DFT results

HfCp(NMe2)3 adsorbed on AlN(0001), with NH2 on three in four of the top Al atoms and NH3 on the rest, coverage 1.00 per nm², intact by r2SCAN+rVV10 (remark: not checked against measurements; the slab has an unscreened polarization field) => E_ads (negative for stable adsorption) -0.80 eV
4H-carborundum in P6₃mc, No. 186, Wᵢ, 4H polytype, charge +1, spin 1/2, about C3v symmetry, nucleus: C with 4 Si at 1.88 to 1.89 Å, 5.06 Å from the atom with the most spin, mean of 3 alike by r2SCAN on HSE06 geometries => net spin within the atom's Voronoi cell 0.006 electrons
chlorine-covered α-cristobalite SiO₂(101) at 4.9 Cl atoms/nm², etch step (*O)3SiCl + HF(g) + NH3(g) → (*O)3SiF + HCl(g) + NH3(g) (HF replacing Cl, with NH3 as the proton's relay), simulation box with 1.63 nm² in-plane area by transition-state theory on r2SCAN+rVV10 (remark: this method missed its lab check on barriers; the products lie above the transition state) => log₁₀ of the surface reaction rate constant k (s⁻¹) from the adsorbed state at 25 °C 5.4, log₁₀ of the surface reaction rate constant k (s⁻¹) from the adsorbed state at 250 °C 7.6, log₁₀ of the surface reaction rate constant k (s⁻¹) from the adsorbed state at 600 °C 8.8
gas-phase dissociative ionization e⁻ + Zn(iPr) → Zn + iPr⁺ + 2 e⁻ by PBE0-D3(BJ)//ωB97X-D3(BJ) (remark: not checked against measurements) => 0 K thermochemical threshold energy 7.68 eV
TiCl₂ + I⁻ channel of DEA to gaseous TiCl₂I by r2SCAN-D4//ωB97X-D3(BJ) (remark: not checked against measurements) => 0 K thermochemical threshold energy 0.22 eV
amorphous InGaZnO4, Ga atom (bonded to 5 O; 3.99 Å from the defect) at an O vacancy holding one H (charge -1; as H on metal; the missing O was bonded to 1 In, 1 Ga and 1 Zn; nearest metals In at 1.8 Å, Zn at 1.9 Å, Ga at 2.1 Å, In at 2.7 Å and In at 3.5 Å) by r2SCAN (remark: not checked against measurements; a learned potential made the glass; it may ionize in a larger cell; metals trap two of the electrons, and in HSE06 such forms are almost never as stable as charge +1; without the cell's charged background, about 0.2 eV higher per unit of positive charge; with the core hole its sign may differ) => initial-state ΔBE(Ga 1s) vs. the Ga mean in the defect-free film 0.13 eV, defect-induced initial-state shift in the Ga 1s binding energy of the same atom 0.02 eV
reaction Al(N(CH3)2)(CH3)2* → Al(CH3)2* + N(CH3)2* on Mo(111) by harmonic transition-state theory on RPBE//rev-vdW-DF2 (remark: only an estimate, as no saddle converged) => base-10 logarithm of the forward reaction rate constant in s⁻¹ at 200 °C 9.7, base-10 logarithm of the forward reaction rate constant in s⁻¹ at 300 °C 10.4, base-10 logarithm of the forward reaction rate constant in s⁻¹ at 400 °C 10.8, log10 of the reverse reaction rate per site in s⁻¹ at unit coverages and 300 °C 11.2, reactive sticking coefficient at 300 °C (log10) 0.0
interstitial oxygen in amorphous indium gallium oxide (In:Ga = 1:2), at a site where it rests at charge 0 as a peroxide ion, with O bonded to Ga at 2.01 Å, Ga at 2.10 Å, In at 2.45 Å, and O bonded to Ga at 1.94 Å, In at 2.33 Å by r2SCAN (remark: a learned potential made the glass; not checked against measurements, and a related check on crystals missed; a single hole may be bound too weakly; one site in one model) => (0/1−) thermodynamic transition level below the conduction band edge 0.69 eV, (1−/2−) thermodynamic transition level below the conduction band edge 1.29 eV, (0/1−) thermodynamic transition level above the valence band edge 1.18 eV, (1−/2−) thermodynamic transition level above the valence band edge 0.58 eV